DFT results

crystal  system  functional  remark  result
the reaction CH3C(C)CCH3* + O* → CH3C(C)CCH2* + OH* on Ru(0001)  -  optB88-vdW//rev-vdW-DF2  not checked against measurements  reaction energy at infinite separation of the adsorbed species 0.43 eV
bare Mo(110)  reaction Ru(tmm)(CO)3 → C7H5O3Ru* + H* (by C-H scission; Ru(tmm)(CO)3 = tricarbonyl(trimethylenemethane)ruthenium) at a full inhibitor layer of acetic acid (bound by AcOH → C2H3O* + O* + ½ H2; 3.9 per nm²), 1.54 nm² cell  rev-vdW-DF2//r²SCAN+rVV10  not checked against measurements; the inhibitors move aside, over an unknown barrier  energy change of reaction from isolated reactants to adsorbed products 0.01 eV